Simulation summary

InPdBa (space group C2/m)
functional: DFT (r2SCAN)
Pd quadrupolar coupling constant C_Q (absolute value): 188 MHz
highest nuclear quadrupole resonance frequency of palladium: 56.1 MHz
principal EFG component V_zz at the In site: 8.77 ×10²¹ V/m²
electric field gradient asymmetry η at the indium nucleus: 0.54
In quadrupolar coupling constant C_Q (absolute value): 164 MHz
highest nuclear quadrupole resonance frequency of indium: 26.6 MHz

Zn₃Cu₂Y (space group P6/mmm)
functional: DFT (r2SCAN)
400–700 nm absorption cross section per volume of a sphere in water in the small-particle limit: 27 μm²/μm³
700–1350 nm absorption cross section per volume of a sphere in water in the small-particle limit: 4.0 μm²/μm³

AlAuY (space group P6̄2m)
functional: DFT (r2SCAN)
reflectance dip wavelength: 440 nm
dip reflectivity R_dip: 47 %

NaB3O5 (space group Pna21)
functional: DFT (r2SCAN)
density of states effective mass for electrons: 0.58 m₀
300 K effective density of conduction-band states N_C: 1.1e+19 per cm³
energy separation between the two lowest conduction bands: 0.88 eV
hole effective mass: 16 m₀
density-of-states mass m_d* for holes: 18 m₀
effective density of states in the valence band at 300 K: 2e+21 per cm³

Na₃BaN₄O₁₂ (space group R32)
functional: DFT (r2SCAN)
magnetic moment: 0.05 μB/atom

RbNbS6 (space group Cc)
functional: hybrid DFT (HSE06)
calculated minimum direct energy gap: 2.71 eV
calculated band gap including spin-orbit coupling: 2.63 eV

Y3MgFe8 (space group R3m)
functional: DFT (r2SCAN)
magnetic moment: 1.38 μB/atom

NpLa₂Cs₃Se₆ (space group C2/m)
functional: r2SCAN+rVV10
E(VB) − E(VB−1) in the spin channel of the valence-band maximum: 0.00 eV